Crystal; Symmetry; Functional; Transverse speed of sound in a polycrystal [km/s]; Elastic Debye temperature [K]
Li2BrClF8; P-4; PBEsol; 1.318; 174.6